Simulation summary

| Crystal | Space group | Case | Functional | Result |
|---|---|---|---|---|
| cubic Cu<sub>3</sub>O<sub>6</sub>Sc | #206 | - | r²SCAN+U | calculated density 4.52 g/cm3; E<sub>hull</sub> (compound itself excluded from the hull) 248 meV atom⁻¹ |
| orthorhombic C<sub>4</sub>K | #51 | (010)-oriented surface | r²SCAN+rVV10 | work function Φ 2.7 eV |
| orthorhombic O<sub>7</sub>Pb<sub>2</sub>Ta<sub>2</sub> | #36 | - | HSE06 | calculated band gap 3.9 eV |
| hexagonal CaN<sub>2</sub>Ta | #194 | He in an interstitial position (He<sub>i</sub>) | r2SCAN | E<sub>bind</sub> (single He interstitial) -2.59 eV; relaxation volume of one He interstitial 4.5 Å3; He-induced change in net cell magnetic moment (one atom added) 0.03 Bohr magnetons |
| W2Ni15AlSb2 | R-3m | - | r2SCAN | average volume per atom 12 Å³/atom |
| tetragonal Co<sub>5</sub>Pt<sub>6</sub>Si | #123 | - | r2SCAN | average volume per atom 13 Å³/atom |
| rhombohedral Cs<sub>2</sub>InIrSe<sub>2</sub>Te<sub>2</sub> | #166 | - | r²SCAN+rVV10 | net spin moment 0.0 μB/atom |
| NaYTe2 | R-3m | - | r²SCAN+rVV10 | average volume per atom 31 Å³/atom |
| B1 MgO | - | - | HSE06 with spin-orbit coupling where it matters, over all directions | electron effective mass m* 0.36 m_0 |
| Tl2Sr2TiNb2O10 | Ccc2 | - | r2SCAN | average volume per atom 14 Å³/atom |
| orthorhombic Ba<sub>2</sub>CuO<sub>5</sub>P | #57 | - | r2SCAN | calculated density 4.91 g/cm3; E<sub>hull</sub> (compound itself excluded from the hull) 95 meV atom⁻¹; cohesive energy E<sub>c</sub> 5.44 eV atom⁻¹ |
| orthorhombic HNi<sub>2</sub> | #60 | (100)-oriented surface, slab: large | RPBE | energy of hydrogen adsorption with the revised Perdew–Burke–Ernzerhof (RPBE) functional -0.57 eV |